Simulation summary

The removal of one surface atom as SiF(g) on Si(100)(2×1)-H (one H atop each dimer atom) with 1.7 F per nm² substituted for H (1.18 nm² cell) was studied in RPBE//r2SCAN+rVV10 (remark: not checked against measurements; an upper bound), where its ΔE_removal at the most favorable site found, with any ligands drawn from the surface equals 5.32 eV.